Within DFT-r2SCAN, LaCrC2 (Amm2) is found to have a bulk modulus of 126 GPa.